{"compound": "Sn2AsPCl2", "space_group": "Pm", "system": "free-standing 2D crystal, 3 monolayers", "method": "r2SCAN+D3(BJ)", "remark": "doubtful", "E_vac − EF [eV]": 4.08}
{"compound": "FeB-type MnB", "space_group": "Pnma", "system": "(001) surface, 8.2 Å film", "method": "revPBE", "E_vac − EF [eV]": 4.68}